methylated amorphous SiO2 (a model of SiOCH), with 2.8 Si-CH3 and 1.4 OH per nm², reaction O-H* + Ru(tmm)(CO)3 → O-Ru(CO)3(tmm·H)* (Ru(tmm)(CO)3 = tricarbonyl(trimethylenemethane)ruthenium) at a full inhibitor layer of octylphosphonic acid (bound by OctPO3H2 + OH* → PC8H18O3* + H2O; 0.7 per nm²), 1.45 nm² cell / r2SCAN+rVV10 (remark: one patch of a glass that a learned potential made; the slab may have a lower form) / Bader charge of the reacting O atom at the transition state -1.44 e / Bader charge of the reacting H atom at the transition state 0.51 e / Bader charge of the reacting Ru atom at the transition state 0.99 e / Bader charge of the reacting C atom at the transition state -0.18 e
amorphous HfO₂ slab bearing 6.7 OH per square nanometer of surface, band of the bend of OH bonded to two Hf (the highest in wavenumber of 5 such; one mode per cell), supercell cross-section 1.2 nm² / rev-vdW-DF2 (remark: not checked against measurements; one small patch, and a learned potential made the glass) / integrated IR absorption intensity per cell, polarised along the surface normal 3.2 km/mol
amorphous form of InGaZnO₄, In atom (bonded to 5 O; to 6 O without the defect; 3.64 Å from the defect) at interstitial H (charge +1; as a hydroxyl; nearest metals Zn at 2.3 Å, In at 2.5 Å, In at 2.6 Å, Ga at 2.8 Å and Zn at 3.0 Å) / LAK on r2SCAN geometries (remark: such values missed their lab check, which had only other elements; a learned potential made the glass) / ¹¹⁵In NMR quadrupolar coupling parameter C_Q 282 MHz